DFT results

Crystal & Symmetry & System & Functional & Remark & Result & expt. \\
\hline
trigonal Y3GeTe2 & P-3m1 & - & PET-OMAD-S (machine-learned potential) & - & formation enthalpy -1.33 eV per atom & - \\
Cs2WClBr5 & I4mm & neutral W interstitial, 36-atom cell, from the pure elements & HSE06 hybrid DFT & doubtful: it includes the strain energy of another functional's geometry & ΔEf 2.87 eV & - \\
rhombohedral CaLa2ZrO6 & R3 & - & PBE0-1/3 & - & calculated largest spacing between adjacent energy levels near the Fermi level 7.512 eV; calculated occupied-unoccupied gap 7.512 eV & - \\
triclinic CuPbAsO4(010) surface & P-1 & thickness t = 11.4 Å & r2SCAN meta-GGA & - & average nearest-neighbor distance 1.807 Å; z_max − z_min of the slab's atomic positions 10.01 Å; shortest interatomic distance 1.665 Å & - \\
tetragonal Pd3NiSe4 & P4_2/m & neutral missing Ni atom, 32-atom simulation cell, with respect to the elemental phases & r2SCAN meta-GGA & - & ΔEf 1.81 eV & - \\
rhombohedral Ir4Bi4Te3S & R3 & - & DFT (PBEsol) & - & energy relative to the composition-weighted average of IrBiTe and IrBiS in their P213 forms 42.60 meV atom⁻¹ & - \\
orthorhombic ZnAlNO(100) surface & Pca2_1 & thickness t = 13.7 Å & LDA+U & doubtful: it includes the strain energy of another functional's geometry & surface formation energy 1.78 J/m2 & - \\
MoSe2 & Pa-3 & - & r2SCAN meta-GGA & - & density 6.746 g/cm³; average nearest-neighbor distance 2.603 Å; a 6.300 Å; average bond length from Mo to its 6 closest atoms 2.603 Å & MoSe2 (2H, P63/mmc): density = 6.9 g/cm³ \\
hexagonal Ti5Ge3 & P6_3/mcm & Rh-on-Ti substitution (15-fold site), 1 of 20 replaced & DFT (PBEsol) & - & mean density of states in a window of roughly ±0.4 eV centred on EF 0.776 states/eV per atom & - \\
rhombohedral CsRb2Ag3AsP & R3m & - & HSE06 hybrid DFT & - & density 4.920 g/cm³; average nearest-neighbor distance 2.914 Å; a 6.288 Å; c lattice constant 21.69 Å; average bond length from As to its 3 closest atoms 2.549 Å; average bond length from P to its 3 closest atoms 2.453 Å & - \\
tetragonal Cs2VOF5 & I4mm & - & r2SCAN meta-GGA & - & a 6.269 Å; c lattice constant 9.182 Å; density 3.936 g/cm³; average nearest-neighbor distance 2.102 Å; shortest interatomic distance 1.627 Å & - \\
monoclinic LaScTl2Se4 & P2/m & Cd-on-Tl substitution (site 2 of 2), 1 of 8 replaced & r2SCAN meta-GGA & - & total spin moment per cell 1 μ_B; largest atomic spin magnetic moment 0.353 μ_B & - \\